Simulation summary

r2SCAN+rVV10//rev-vdW-DF2 predicts that NH3 adsorbed on Ru(0001) precovered with 1.3 chd per nm² (1.59 nm² cell, chd: 1,3-cyclohexadiene) (remark: the same calculation in rev-vdW-DF2 missed its lab check on clean surfaces; the search may have missed a lower arrangement of the layer; the clean surface's cell may differ in width) has a change in adsorption energy relative to the clean surface (positive = weaker binding) of 0.19 eV.

r2SCAN ΔSCF predicts that Si_C-Va_C in cubic diamond (carbon) (charge -2, atom: Si with 6 C at 1.95 to 1.96 Å, part of the defect) (remark: such values missed their lab check; the frozen core may make Si's shifts 10 to 20% too large) has a Si 2p binding energy minus that of silicon substituting for carbon in charge state 0 of -1.88 eV, an initial-state contribution to the Si 2p core-level shift relative to substitutional Si on the C site in charge state 0 of -1.56 eV and a core-hole screening contribution to the Si 2p binding-energy shift with respect to substitutional Si_C with charge 0 of -0.32 eV.

r2SCAN + harmonic transition-state theory gives a dangling bond of Ge3≡Ge• type near the Ge(001)/SiO2 interface (0.7 Å into the Ge from interface 1, total charge 0, reaction: Ge• + HF → Ge-F + H) (remark: one path at one site in one model; the released atom ends up bonded, not free; an end point may not be fully relaxed; only H's modes are counted; no tunnelling; not checked against measurements) a ratio of forward rate constants for H and D, kf(H)/kf(D), at 125 °C of 5.3, a ratio of forward rate constants for H and D, kf(H)/kf(D), at 400 °C of 2.7, a H/D KIE for the reverse step at 125 °C of 2.5 and a H/D KIE for the reverse step at 400 °C of 1.8.

r2SCAN meta-GGA predicts that an O atom (bonded to 2 Ga and 1 Zn at 1.83 to 1.93 Å) in amorphous InGaZnO4 (cooled at 3 K/ps) (defect-free, quenched sample 7) (remark: such values missed their lab check; a learned potential made the glass) has an oxygen-17 quadrupolar coupling C_Q of 6.03 MHz and a quadrupole asymmetry parameter η of 0.40.